Computed values

* MgZnO2, Pmc2₁ phase, with 6.25% of Zn replaced by Mo (1.3 × 10^21 cm^-3), ordered alloy, periodic array of neutral dopants, at the undoped r2SCAN lattice, site symmetry 1, no spin-orbit coupling: TASK on r²SCAN geometries (remark: not checked against measurements; another form is close in energy, and other methods may prefer it) calculated mean energy of the third-lowest majority-spin impurity band in the gap above the valence band edge 2.87 eV, calculated bottom of the third-lowest majority-spin impurity band in the gap (above the valence band edge) 2.80 eV, calculated top of the third-lowest majority-spin impurity band in the gap (above the valence band edge) 2.89 eV, fractional occupation of the third-lowest majority-spin gap-state band 100 %, share on Mo of the third-lowest majority-spin impurity band in the gap 60 %, share on Mo's neighbors of the third-lowest majority-spin impurity band in the gap 22 %